Simulation summary

| Formula | Symmetry | Theory | Excess enthalpy over a mechanical mixture of I41/amd LaVO4 and I41/amd YVO4 [meV atom⁻¹] |
|---|---|---|---|
| LaYV2O8 | I-4m2 | r2SCAN-L | 16.47 |